First-principles data

He–N pair (neutral atoms, isolated), lowest-energy spin-unrestricted solution found by scalar-relativistic r2SCAN -> net number of unpaired spins (0.05 Å apart) 1, net number of unpaired spins (0.07 Å apart) 1, net number of unpaired spins (0.1 Å apart) 1, net number of unpaired spins (0.125 Å apart) 1, net number of unpaired spins (0.15 Å apart) 1, net number of unpaired spins (0.2 Å apart) 1
an isolated pair of neutral Na and Ga atoms, lowest electronic state found, spin-unrestricted by scalar-relativistic r2SCAN -> net number of unpaired spins (0.45 Å apart) 2, net number of unpaired spins (0.5 Å apart) 2, net number of unpaired spins (0.6 Å apart) 0.00, net number of unpaired spins (0.7 Å apart) 4, net number of unpaired spins (0.8 Å apart) 2, net number of unpaired spins (0.9 Å apart) 2
Al–Pt pair (neutral atoms, isolated), lowest-energy spin-unrestricted solution found by scalar-relativistic r2SCAN -> net number of unpaired spins (0.25 Å apart) 1, net number of unpaired spins (0.3 Å apart) 3, net number of unpaired spins (0.35 Å apart) 3, net number of unpaired spins (0.4 Å apart) 1, net number of unpaired spins (0.45 Å apart) 1, net number of unpaired spins (0.5 Å apart) 3
As–Mo pair (neutral atoms, isolated), lowest-energy spin-unrestricted solution found by scalar-relativistic ωB97M-V (remark: unlike r2SCAN's) -> net number of unpaired spins (1.3 Å apart) 1
Ge–Ru pair (neutral atoms, isolated), lowest-energy spin-unrestricted solution found by scalar-relativistic ωB97M-V (remark: unlike r2SCAN's) -> net number of unpaired spins (0.3 Å apart) 2, net number of unpaired spins (0.5 Å apart) 0.00, net number of unpaired spins (1.5 Å apart) 0.00, net number of unpaired spins (1.6 Å apart) 0.00
an isolated pair of neutral Si and Ge atoms, lowest electronic state found, spin-unrestricted by scalar-relativistic LDA (remark: unlike r2SCAN's) -> net number of unpaired spins (1.8 Å apart) 0.00
C–Fe pair (neutral atoms, isolated), lowest-energy spin-unrestricted solution found by scalar-relativistic r2SCAN -> net number of unpaired spins (0.35 Å apart) 0.00, net number of unpaired spins (0.4 Å apart) 0.00, net number of unpaired spins (0.45 Å apart) 2, net number of unpaired spins (0.5 Å apart) 2, net number of unpaired spins (0.7 Å apart) 0.00, net number of unpaired spins (0.8 Å apart) 0.00
H–Re pair (neutral atoms, isolated), lowest-energy spin-unrestricted solution found by scalar-relativistic r2SCAN -> net number of unpaired spins (0.7 Å apart) 4, net number of unpaired spins (0.8 Å apart) 4, net number of unpaired spins (0.9 Å apart) 4, net number of unpaired spins (1 Å apart) 4, net number of unpaired spins (1.1 Å apart) 4, net number of unpaired spins (1.2 Å apart) 4